r2SCAN+rVV10 with HSE06 band edges run on CuIn3P2Te2 [P-4m2], point defect In(Cu), in the growth limit that most favours this defect (remark: further charges may be stable) finished: formation energy with Fermi level in mid gap = 0.77 eV
r2SCAN with HSE06 band edges run on barium arsenate [R-3m], point defect V(O), Wyckoff position 18h (0.16, 0.84, 0.57), at the chemical potential limit most favourable to the defect (remark: further charges may be stable) finished: formation energy with Fermi level in mid gap = 0.29 eV